DFT results

NaTa(BO3)2 (R-3, no. 148) / HSE06 / computed minimum direct energy gap: 6.05 eV / mass density: 4.78 g/cc / formation energy with respect to competing phases: 21 meV atom⁻¹
NaYSnS4 (P4122, no. 91) / r2SCAN / volume per atom: 25.1 Å^3/atom
Ca3La3Cr2N7 (R3, no. 146) / r2SCAN / volume per atom: 15.5 Å^3/atom
triclinic europium borate / r2SCAN / formation energy from the elements: -2.99 eV/atom
Hg3C2H2 (I213, no. 199) / an optimally tuned hybrid (PBE-based, with a spin-orbit correction) / computed Eg,dir − Eg,fund (OT hybrid functional): 0.00 eV
GdPt7 (Fm-3m, no. 225) / PBE / volume per atom: 16.7 Å^3/atom
FeAl2CrO6 (R3) / r2SCAN+U / formation energy from the elements: -2.69 eV/atom
NaMgN (P4/nmm, no. 129) / r2SCAN+rVV10 / volume per atom: 13.4 Å^3/atom
TlGeBr3 (Pnma, no. 62) / HSE06 / computed band-gap energy: 2.93 eV
HgSi2O5 (P1) / r2SCANh / formation energy from the elements: -2.33 eV/atom
Cs2SiI6 (Fm-3m, no. 225) / r2SCAN+rVV10 / mass density: 4.78 g/cc / formation energy with respect to competing phases: 56 meV atom⁻¹ / cohesive energy Ec: 2.64 eV/atom
CrO(AsO4) (Cc, no. 9) / r2SCAN / net magnetic moment μ: 0.00 μB/atom
spinel LiCoNbO4 / r2SCAN+U / mass density: 4.75 g/cc / formation energy with respect to competing phases: -3 meV atom⁻¹
AgMn3CrSe5 (P3m1, no. 156) / r2SCAN / mass density: 5.11 g/cc / formation energy with respect to competing phases: 58 meV atom⁻¹ / cohesive energy Ec: 3.62 eV/atom
(PSCl3)(SCl3)(PCl6) (P3, no. 143) / r2SCAN+D4 / computed band-gap energy: 1.90 eV
KInBr3 (P-3, no. 147) / r2SCAN / computed minimum direct energy gap: 2.88 eV